The recoil ejection of HfCl4 from the surface of a-HfO₂ with each replaced O exchanged for 2 Cl, 5.0 per nm², starting from the bare surface (single trajectory, E_recoil = 2.581 eV, HfCl₄ with its bridging ligands kicked collectively along the outward normal, 1 Hf–O + 1 Hf–Cl + 1 Cl–Hf bonds to the surface, Hf depth 1.94 Å below the top atom, cell area 1.19 nm², 0 K) was studied in r2SCAN molecular dynamics (remark: may be off, as the trajectory didn't conserve energy well; a learned potential made the glass), where its gain in potential energy (at 44.04 fs) equals 0.67 eV, its gain in potential energy (at 104.04 fs) equals 1.08 eV, its gain in potential energy (at 170.04 fs) equals 1.56 eV, its gain in potential energy (at 254.04 fs) equals 1.49 eV, its gain in potential energy (at 353.03 fs) equals 1.82 eV and its gain in potential energy (at 458.03 fs) equals 1.61 eV.